Computed values

r2SCAN gives Sr2Nb2O7 (C2/m) a wavenumber of the most intense infrared band of 697 cm⁻¹, a band strength A of the most intense IR absorption of 2584 km/mol, a total IR intensity of 10500 km/mol and an ω_LO,max of 898 cm⁻¹.